Simulation summary

crystal & symmetry & method & density of states within about 0.4 eV of the Fermi level [states/eV per atom] \\
\hline
Mo$_{3}$WTa$_{2}$C$_{3}$N$_{3}$ & P31m & r2SCAN & 0.239 \\